crystal; case; method; remark; result
silicon (Si); Vac_Si-mediated N_Si diffusion, path: the lowest for long-range travel, charge 0; DFT-r2SCAN; -; E_mig 3.06 eV
c-indium oxide; interstitial Al (Al_i) diffusion, path: the lowest for long-range travel, charge +3; DFT-HSE06; not checked against measurements; "E_mig 1.74 eV; volume of migration, defined as +∂Em/∂p -3.6 Å³; biaxial strain sensitivity of the activation energy for migration, (001) plane, tension positive, signed minimum over orientations -17 meV/%; highest slope of migration energy vs. tensile biaxial strain in the (001) plane among hop orientations 67 meV/%; (∂Em/∂ε)_min over orientations, uniaxial stress along [110], tension positive -47 meV/%; max. dE_m/dε over orientations (uniaxial stress ∥ [110], tensile ε > 0) 92 meV/%"
gallium arsenide (GaAs); interstitial Zn (Zn_i) diffusion, path: the lowest for long-range travel, charge +2; DFT-PBEsol; -; E_mig 0.41 eV
rhodium (Rh); Vac_Rh-mediated Co_Rh diffusion, path: the lowest for long-range travel; RPBE; -; E_mig 1.46 eV